When a sheet of GeSe (-1.5% biaxial strain in its plane) is calculated with DFT-PBEsol, the E_vac − E_VBM is 4.01 eV.